First-principles data

At the transition-state theory on optB88-vdW//r²SCAN+rVV10 level, the reaction Mo(CO)6 → Mo(CO)5* + CO on amorphous Si3N4 with 4.3 F and 4.3 NH per nm² (1.16 nm² cell, gas at 10 Pa) (remark: not checked against measurements; its edge-sharing tetrahedra may be unusually reactive; one patch of a glass that a learned potential made; the slab has a lower form) shows an activation energy from the local Arrhenius slope for gaseous product desorption at 250 °C of 0.21 eV and a base-10 logarithm of the product desorption rate constant in s⁻¹ at 250 °C of 12.4. At the transition-state theory on ωB97M-V//r²SCAN+rVV10 level, the reaction O-H* + SiMe3(NMe2) → O-SiMe3* + HNMe2 (SiMe3(NMe2) = (dimethylamino)trimethylsilane) on a-SiO₂ with a surface OH coverage of 4.1 per nm² (A = 1.45 nm², P = 10 Pa) (remark: not checked against measurements; one patch of a glass that a learned potential made; the slab has a lower form) shows an activation energy from the local Arrhenius slope for gaseous product desorption at 250 °C of 0.44 eV and a base-10 logarithm of the product desorption rate constant in s⁻¹ at 250 °C of 11.5. At the transition-state theory on optB88-vdW//r²SCAN+rVV10 level, the reaction O-H* + Ru(EtCp)2 → O-Ru(EtCp)* + EtCpH (Ru(EtCp)2 = bis(ethylcyclopentadienyl)ruthenium) at a full inhibitor layer of acetylacetone (enol) (bound by Hacac + OH* → C5H7O2* + H2O; 3.6 per nm²), less one molecule per cell, on a-Al₂O₃ with a surface OH coverage of 7.2 per nm² (A = 1.11 nm², P = 10 Pa) (remark: not checked against measurements; one patch of a glass that a learned potential made; the separated products may be too high; the slab has a lower form; with estimated vibrations) shows an activation energy from the local Arrhenius slope for gaseous product desorption at 250 °C of 0.86 eV and a base-10 logarithm of the product desorption rate constant in s⁻¹ at 250 °C of 11.9. At the transition-state theory on r²SCAN+rVV10 level, the reaction O-H* + MoO2(acac)2 → O-MoO2(acac)* + Hacac (MoO2(acac)2 = bis(acetylacetonato)dioxomolybdenum) on a-Ta₂O₅ with a surface OH coverage of 4.7 per nm² (A = 1.27 nm², P = 10 Pa) (remark: not checked against measurements; one patch of a glass that a learned potential made; the slab has a lower form) shows an activation energy from the local Arrhenius slope for gaseous product desorption at 250 °C of 1.04 eV, a log₁₀ of the Arrhenius prefactor for desorption of the gaseous reaction product, in s⁻¹, at 250 °C of 18.5 and a base-10 logarithm of the product desorption rate constant in s⁻¹ at 250 °C of 8.5. According to transition-state theory on r²SCAN+rVV10, the reaction OH* + benzotriazole → C6H4N3* + H2O on a-HfO₂ with a surface OH coverage of 6.7 per nm² (A = 1.19 nm², P = 10 Pa) (remark: not checked against measurements; one patch of a glass that a learned potential made; other bonds change too) has an activation energy from the local Arrhenius slope for gaseous product desorption at 250 °C of 1.84 eV, a log₁₀ of the Arrhenius prefactor for desorption of the gaseous reaction product, in s⁻¹, at 250 °C of 16.8 and a base-10 logarithm of the product desorption rate constant in s⁻¹ at 250 °C of -0.9.